DFT results

| crystal | space group | case | theory | remark | result |
|---|---|---|---|---|---|
| CuScOS (100) surface | P4/nmm, No. 129 | 14.4-Å-thick slab | LDA | doubtful: it includes the strain energy of another functional's geometry | E_surf 0.9 J/m^2 |
| V₂MnBaK₂O₈ | P3̄m1, No. 164 | Mn_V (q = 0) center, cell size N_atoms = 28 | HSE06 | - | mean radial shift ⟨Δr⟩ of the defect's first neighbours (negative if inward) -0.013 angstrom; largest atomic shift in the host crystal 0.035 angstrom |
| rock-salt cadmium oxide (001) surface | - | 21.2-Å-thick slab | SOGGA | - | average DOS within approximately ±0.2 eV of the Fermi level 0.230 states/eV per atom |
| Mn₃LiS₄F₂ | P3̄m1, No. 164 | - | PBEsol+DMFT | - | max. long-lived d moment (PM state) 4.652 Bohr magnetons; largest instantaneous d-electron local moment 4.687 Bohr magnetons |
| Ga₂In₆Te₆SeS | P1, No. 1 | - | PET-MAD-S 1.6 (machine-learned potential) | - | isotropic shear modulus μ (Hill approximation) 17.03 GPa; aggregate Young's modulus Y (VRH) 44.44 GPa; largest normal-mode wavenumber at the simulation cell's Brillouin-zone center 159.3 cm^-1; formation energy referenced to the Cm phases of In₃GaTe₃Se and In₃GaTe₃S 0.034 meV atom⁻¹; ν (Hill average) 0.305; longitudinal wave speed cL in a polycrystal 3.078 km/s |
| Ti3Ta2NbRu6 | I4mm | neutral Ti-on-Ru antisite (site 2 of 3), 24-atom cell, from the pure elements | r2SCAN | - | E_form 0.1 eV |
| Cu₂MgSbS₄ | I4̄2m, No. 121 | V_Mg (q = 0) center, 32-atom supercell, elemental reference states | r2SCAN | - | E_form 2.7 eV |
| In₄Cu (001) surface | P4/nbm, No. 125 | 11.5-Å-thick slab | r2SCAN | doubtful | E_surf 0.5 J/m^2 |
| Al₄Ni₃Co | Cmmm, No. 65 | - | LDA | - | average DOS within approximately ±0.4 eV of the Fermi level 0.523 states/eV per atom; spin polarization near EF -0.53 %; maximum site-projected spin moment 0.144 Bohr magnetons |
| Sr2PdZn | R3m | neutral Zn-on-Pd antisite, 28-atom cell | LDA | - | average DOS within approximately ±0.4 eV of the Fermi level 0.588 states/eV per atom |
| Zr3NbC2N2 | R-3m | (11-20) surface, 6.4 Å film | MACE-MPA-0 (machine-learned potential) | - | E_surf 2.6 J/m^2 |
| Cu₂V (101̄0) surface | P6/mmm, No. 191 | 10.7-Å-thick slab | OFR2 | - | average DOS within approximately ±0.2 eV of the Fermi level 0.980 states/eV per atom |
| Fe5NiB6 | Amm2 | neutral Fe vacancy (site 1 of 3), 36-atom cell, from the pure elements | BEEF-vdW | doubtful: it includes the strain energy of another functional's geometry | E_form 1.5 eV |
| ordered PbSe₀.₅Te₀.₅ | Pmmn, No. 59 | Sb_Te center, on 1 of 8 sublattice sites | r2SCAN | - | substitution energy 1.3 eV |
| GaInAuCa (100) surface | C2/m, No. 12 | 10.4-Å-thick slab | PET-OMat-S (machine-learned potential) | - | E_surf 0.6 J/m^2 |
| Bi₂CuY | P4/nmm, No. 129 | - | r²SCAN+SOC | doubtful: it includes the strain energy of another functional's geometry | heat of formation -0.4 eV per atom |
| In₈CuAg₃ | P422, No. 89 | Agᵢ (q = 0) center, 24-atom supercell, elemental reference states | r²SCAN+SOC | doubtful: it includes the strain energy of another functional's geometry | E_form 0.8 eV |
| RhSbS (001) surface | P2₁3, No. 198 | 12.0-Å-thick slab | r²SCAN+rVV10 | doubtful: it includes the strain energy of another functional's geometry | E_surf 1.3 J/m^2 |
| Cu₄Pd₅W | P4/mmm, No. 123 | - | HISS | - | theoretical band gap 0.0 eV |
| NiPd₄Fe₄ (001) surface | I4/mmm, No. 139 | 7.2-Å-thick slab | r2SCAN | - | magnetization M 1.6 μB per atom |
| V₂GeO₆ | C2/m, No. 12 | - | HSE06 | doubtful | theoretical band gap 1.1 eV |
| Au₄Pd₂Ti | C2/m, No. 12 | W_Ti center, on 1 of 4 sublattice sites | r2SCAN | - | substitution energy 2.8 eV |
| Ba2SrAu6 | P-31m | neutral Sr-on-Ba antisite, 27-atom cell | HSE06 | doubtful: the average over energy may be far from the value at the Fermi level itself, and can even change the other way | average DOS within approximately ±0.4 eV of the Fermi level 0.284 states/eV per atom |
| ordered In₀.₂Ga₀.₈N | Cm, No. 8 | Mn_Ga center (site 3 of 4), on 1 of 12 sublattice sites | BEEF-vdW | doubtful: it includes the strain energy of another functional's geometry | substitution energy 1.4 eV |